Task: estimate the PBEsol+DMFT result for tetragonal Fe6GaGe (P4/mmm).
Answer: long-time d-shell moment in the paramagnet (maximum over sites) 2.346 μB and largest unscreened (instantaneous) d-shell local moment 2.617 μB

Q: What does PBEsol+DMFT give for Au_Ni in rhombohedral Ta2NiAl3 (R-3m) (1 out of 4)?
A: The long-time d-shell moment in the paramagnet (maximum over sites) is 0.053 μB and the largest unscreened (instantaneous) d-shell local moment is 0.983 μB.

Q: What does PBEsol+DMFT give for Va_V^{×} in trigonal Hf2VN3 (P-3m1) (cell size N_atoms = 24)?
A: The long-time d-shell moment in the paramagnet (maximum over sites) is 1.812 μB and the largest unscreened (instantaneous) d-shell local moment is 2.344 μB.

Q: What does PBEsol+DMFT give for a (11-20) slab of rhombohedral Cr2GaN (R3m) (film thickness 8.5 Å)?
A: The long-time d-shell moment in the paramagnet (maximum over sites) is 2.325 μB and the largest unscreened (instantaneous) d-shell local moment is 2.908 μB.

Q: What does PBEsol+DMFT give for a (100) slab of tetragonal Mn2GaGe (I4mm) (film thickness 5.4 Å)?
A: The long-time d-shell moment in the paramagnet (maximum over sites) is 3.051 μB and the largest unscreened (instantaneous) d-shell local moment is 3.335 μB.

Task: estimate the PBEsol+DMFT result for Zn_Al^{×} in tetragonal Ti2Ir2Co2ZnAl (P-4m2) (cell size N_atoms = 32).
Answer: long-time d-shell moment in the paramagnet (maximum over sites) 0.411 μB and largest unscreened (instantaneous) d-shell local moment 1.572 μB

Q: What does PBEsol+DMFT give for Sc substituting for Ti in rock-salt TiN (Fm-3m) (12.5% Sc)?
A: The long-time d-shell moment in the paramagnet (maximum over sites) is 0.091 μB and the largest unscreened (instantaneous) d-shell local moment is 1.424 μB.

Task: estimate the PBEsol+DMFT result for triclinic Ir4Pt4Cu3Ni3 (P1).
Answer: long-time d-shell moment in the paramagnet (maximum over sites) 0.335 μB, largest unscreened (instantaneous) d-shell local moment 1.051 μB and ratio of the quasiparticle effective mass to the band mass 1.278